Simulation summary

Si dangling bond (backed by two Si and one Ge) with added H near the interface of HfO2/SiO2 on Si0.5Ge0.5(001) strained to Si, 0.6 Å into the Si0.5Ge0.5 from interface 4, the lower (001) face of Si0.5Ge0.5 against SiO2 by r²SCAN (remark: one site in one model; this method missed its lab check) => equilibrium Si-H bond length, charge state 0 1.476 Å, ν̃_harm(Si-H), charge state 0 2280 cm-1, anharmonic Si-H stretch LVM frequency, charge state 0 2222 cm-1, harmonic ω(Si-D) at charge state 0 1640 cm-1, anharmonic Si-deuterium stretching vibrational frequency in the 0 charge state 1610 cm-1
a Si dangling bond (backed by three O) with added H near the interface of SiO2 on Si(001) (model 2), 2.6 Å into the amorphous SiO2 from interface 1 by r²SCAN (remark: one site in one model; this method missed its lab check) => equilibrium Si-H bond length, charge state 0 1.465 Å, ν̃_harm(Si-H), charge state 0 2322 cm-1, anharmonic Si-H stretch LVM frequency, charge state 0 2260 cm-1, harmonic ω(Si-D) at charge state 0 1671 cm-1, anharmonic Si-deuterium stretching vibrational frequency in the 0 charge state 1639 cm-1
near-interface Si dangling bond (three Si–C back bonds) in SiO2/4H-SiC(11-20) after H addition, 0.8 Å into the 4H-SiC from interface 2 by r²SCAN (remark: one site in one model; this method missed its lab check) => equilibrium Si-H bond length, charge state 0 1.463 Å, ν̃_harm(Si-H), charge state 0 2361 cm-1, anharmonic Si-H stretch LVM frequency, charge state 0 2307 cm-1, harmonic ω(Si-D) at charge state 0 1698 cm-1, anharmonic Si-deuterium stretching vibrational frequency in the 0 charge state 1671 cm-1
gaseous Si2H5Cl, name: chlorodisilane by ωB97X-D3(BJ) => Si-H bond distance 1.483 Å, Si–Si interatomic distance 2.327 Å, Si-Cl bond distance 2.064 Å
gaseous n-Si4H10, name: tetrasilane by ωB97X-D3(BJ) => Si-H bond distance 1.488 Å, bond distance R(Si-Si) 2.328 Å
Si dangling bond (backed by three O) with added H near the interface of nitrided SiO2 on Si0.75Ge0.25(110) strained to Si, 6.1 Å into the amorphous SiO2 from interface 1 by r²SCAN (remark: one site in one model; this method missed its lab check) => equilibrium Si-H bond length, charge state 0 1.468 Å, ν̃_harm(Si-H), charge state 0 2294 cm-1, anharmonic Si-H stretch LVM frequency, charge state 0 2228 cm-1, harmonic ω(Si-D) at charge state 0 1651 cm-1, anharmonic Si-deuterium stretching vibrational frequency in the 0 charge state 1616 cm-1
Si2N2O on a Si(001) substrate, Si dangling bond (backed by three Si, a centre of the Pb family) with added H near the interface, 0.9 Å into the Si from interface 1 by r²SCAN (remark: one site in one model; this method missed its lab check) => equilibrium Si-H bond length, charge state 0 1.479 Å, ν̃_harm(Si-H), charge state 0 2234 cm-1, anharmonic Si-H stretch LVM frequency, charge state 0 2163 cm-1, harmonic ω(Si-D) at charge state 0 1608 cm-1, anharmonic Si-deuterium stretching vibrational frequency in the 0 charge state 1571 cm-1